| formula | space group | case | theory | remark | isotropic hyperfine coupling constant of ¹⁰⁷Ag [MHz] | anisotropic ¹⁰⁷Ag hyperfine constant b (A_∥ = a + 2b) [MHz] |
|---|---|---|---|---|---|---|
| tetragonal TiSrO₃ | I4/mcm, tetragonal | Ag at the Ti position, charge -2, spin 1/2, about Ci symmetry, nucleus: Ag with 6 O at 2.07 to 2.24 Å, part of the defect and with the most spin | r2SCAN on HSE06 geometries | transition-metal guests' couplings missed their lab check; some of the distortion may be the host's own; the orbital term is left out, and may be large | 80.9 | -30.5 |